Calculated properties

ScMgPt$_4$Ga$_2$ [P4/mmm, tetragonal] by r2SCAN => interband part of Im ε(ω) at a photon energy of 0.5 eV 28, interband part of Im ε(ω) at a photon energy of 0.75 eV 22, interband part of Im ε(ω) at a photon energy of 1 eV 27, interband part of Im ε(ω) at a photon energy of 1.25 eV 28, interband part of Im ε(ω) at a photon energy of 1.5 eV 23, interband part of Im ε(ω) at a photon energy of 2 eV 16
Ti$_4$NbNi$_4$P$_4$ [I4/m, tetragonal] by r2SCAN => interband part of Im ε(ω) at a photon energy of 3 eV 16, interband part of Im ε(ω) at a photon energy of 5 eV 10
Pr2Ir3Ge5 [Ibam] by r2SCAN => interband part of Im ε(ω) at a photon energy of 0.5 eV 62, interband part of Im ε(ω) at a photon energy of 0.75 eV 31, interband part of Im ε(ω) at a photon energy of 1 eV 21, interband part of Im ε(ω) at a photon energy of 1.25 eV 22, interband part of Im ε(ω) at a photon energy of 1.5 eV 19, interband part of Im ε(ω) at a photon energy of 2 eV 15
NbNiCuZn [P4mm, tetragonal] by r2SCAN => interband part of Im ε(ω) at a photon energy of 0.5 eV 71, interband part of Im ε(ω) at a photon energy of 0.75 eV 60, interband part of Im ε(ω) at a photon energy of 1 eV 36, interband part of Im ε(ω) at a photon energy of 1.25 eV 26, interband part of Im ε(ω) at a photon energy of 1.5 eV 20, interband part of Im ε(ω) at a photon energy of 2 eV 13
YTiC$_2$ [P6$_3$/mmc, hexagonal] by r2SCAN => interband part of Im ε(ω) at a photon energy of 3 eV 6.1, interband part of Im ε(ω) at a photon energy of 5 eV 8.3
Zr$_5$TaC$_6$ [C2/m, monoclinic] by r2SCAN => interband part of Im ε(ω) at a photon energy of 0.5 eV 5.6, interband part of Im ε(ω) at a photon energy of 0.75 eV 9.8, interband part of Im ε(ω) at a photon energy of 1 eV 8.1, interband part of Im ε(ω) at a photon energy of 1.25 eV 9.0, interband part of Im ε(ω) at a photon energy of 1.5 eV 12, interband part of Im ε(ω) at a photon energy of 2 eV 13
LaAu$_5$Ge$_2$ [Immm, orthorhombic] by r2SCAN => interband part of Im ε(ω) at a photon energy of 0.5 eV 48, interband part of Im ε(ω) at a photon energy of 0.75 eV 38, interband part of Im ε(ω) at a photon energy of 1 eV 29, interband part of Im ε(ω) at a photon energy of 1.25 eV 23, interband part of Im ε(ω) at a photon energy of 1.5 eV 21, interband part of Im ε(ω) at a photon energy of 2 eV 19
Sr2PdSi [Amm2] by r2SCAN => interband part of Im ε(ω) at a photon energy of 0.5 eV 12, interband part of Im ε(ω) at a photon energy of 0.75 eV 6.7, interband part of Im ε(ω) at a photon energy of 1 eV 9.1, interband part of Im ε(ω) at a photon energy of 1.25 eV 17, interband part of Im ε(ω) at a photon energy of 1.5 eV 17, interband part of Im ε(ω) at a photon energy of 2 eV 11
LaMg$_3$Rh$_8$ [R3m, rhombohedral] by r2SCAN => interband part of Im ε(ω) at a photon energy of 0.5 eV 77, interband part of Im ε(ω) at a photon energy of 0.75 eV 64, interband part of Im ε(ω) at a photon energy of 1 eV 61, interband part of Im ε(ω) at a photon energy of 1.25 eV 54, interband part of Im ε(ω) at a photon energy of 1.5 eV 44, interband part of Im ε(ω) at a photon energy of 2 eV 20
Zr$_4$IrAg [P4/mmm, tetragonal] by r2SCAN => interband part of Im ε(ω) at a photon energy of 3 eV 13, interband part of Im ε(ω) at a photon energy of 5 eV 9.6
Ti$_4$Ir$_7$Si$_6$ [Im$\bar{3}$m, cubic] by r2SCAN => interband part of Im ε(ω) at a photon energy of 3 eV 20, interband part of Im ε(ω) at a photon energy of 5 eV 11
PdTeSe [P2$_1$/m, monoclinic] by r2SCAN => interband part of Im ε(ω) at a photon energy of 0.5 eV 59, interband part of Im ε(ω) at a photon energy of 0.75 eV 55, interband part of Im ε(ω) at a photon energy of 1 eV 54, interband part of Im ε(ω) at a photon energy of 1.25 eV 38, interband part of Im ε(ω) at a photon energy of 1.5 eV 30, interband part of Im ε(ω) at a photon energy of 2 eV 23